Simulation summary

| compound | symmetry | system | method | workfunction [eV] |
|---|---|---|---|---|
| TiPdSi2 | Pmn21 | (100) surface, 3.9 Å film | r2SCAN+rVV10 | 4.65 |
| 6R-CaSi2 | R-3m | (11-20) surface, 3.9 Å film | DFT-PBE | 3.60 |